We ran RPBE//r²SCAN+rVV10 on the reaction H2S(g) → S(surface) + H2(g) on initially bare ZrN(100), after adsorbing 7.2 S per nm² (0.84 nm² cell) (remark: not checked against measurements; a rebuilt layer, which a real surface needn't reach; the slab may be too thin) and found that its mean reaction energy (from zero up to this coverage) is -1.16 eV.
When the reaction O(surface) + Cl2(g) → 2 Cl(surface) + 1/2 O2(g) on initially clean α-Al₂O₃(11̄02) surface with 1.6 O atoms per nm² each replaced by 2 Cl (cell area 1.22 nm²) is calculated with rev-vdW-DF2//r²SCAN+rVV10 (remark: not checked against measurements; a rebuilt layer, which a real surface needn't reach), the mean reaction energy (from zero up to this coverage) is -0.50 eV.
We ran rev-vdW-DF2//r²SCAN+rVV10 on the reaction H(surface) + 1/2 F2(g) → F(surface) + 1/2 H2(g) on diamond(100)-(2×1), with one H on each dimer atom, after replacing 1.0 H per nm² by F (cell area 1.01 nm²) (remark: r2SCAN+rVV10 missed its lab check on metals) and found that its mean reaction energy (from zero up to this coverage) is -2.08 eV.
We ran r²SCAN+rVV10 on the reaction HF(g) → F(surface) + 1/2 H2(g) on F-covered Nb(110) at a coverage of 26.1 F atoms/nm², starting from the clean surface (cell area 0.92 nm²) (remark: this method missed its lab check; a rebuilt layer, which a real surface needn't reach) and found that its mean reaction energy (from zero up to this coverage) is -1.67 eV.
When the reaction HF(g) → HF(surface, split or whole) on rearranged, otherwise clean β-Si₃N₄(0001) slab with HF adsorbed at an areal density of 1.3 nm⁻² (cell area 1.50 nm²) is calculated with (RPA+rSE)@PBEsol//r²SCAN+rVV10 (remark: not checked against measurements; its edge-sharing tetrahedra may be unusually reactive), the mean reaction energy (from zero up to this coverage) is -4.15 eV.
When the reaction O(g) → O(surface) on Ge(111), with one H on each top Ge atom, after adsorbing 2.4 O per nm² (1.25 nm² cell) is calculated with rev-vdW-DF2//r²SCAN+rVV10 (remark: r2SCAN+rVV10 missed its lab check on metals), the mean reaction energy (from zero up to this coverage) is -5.62 eV.
We ran r²SCAN+rVV10 on the reaction F(g) → F(surface) on F-covered W(100) at a coverage of 1.3 F atoms/nm², starting from the clean surface (cell area 0.80 nm²) (remark: this method missed its lab check; r2SCAN+rVV10's magnetism here may be an artefact) and found that its mean reaction energy (from zero up to this coverage) is -5.57 eV.
We ran rev-vdW-DF2//r²SCAN+rVV10 on the reaction O(surface) + Cl2(g) → 2 Cl(surface) + 1/2 O2(g) on initially bare rutile GeO2(110), after replacing 5.6 O per nm² by 2 Cl each (1.07 nm² cell) (remark: not checked against measurements; a rebuilt layer, which a real surface needn't reach; sensitive to the slab's thickness) and found that its mean reaction energy (from zero up to this coverage) is 0.06 eV.